Calculated properties

bare θ-TaN(0001), ending in Ta, surface Ta atom (bonded to 3 N and H, and to C and Si of the adsorbate; level with the adsorbate-free surface's top heavy atom; one of 2 alike) beside reacted SiMe3Cl (split into C2H6Si (on Ta), CH3 (on Ta) and Cl (on Ta)), adsorption density 1.12 nm⁻²; RPBE ΔSCF on r2SCAN+rVV10 geometries (remark: its lab check passed, but had no case like this; the surface is metastable, as it has a lower form; other products may be lower); Ta 4f7/2 binding energy shift relative to the substrate peak -0.67 eV